Simulation summary

We ran mTASK on Fe₃InSn₂ (P6/mmm) (at a pressure of 16 GPa) and found that its magnetic moment is 0.00 μB per atom.

We ran HSE06 hybrid DFT on WSe3O12 (C2) (-1% uniaxial strain along [001]) and found that its cell volume per atom is 9.5 Å³ per atom.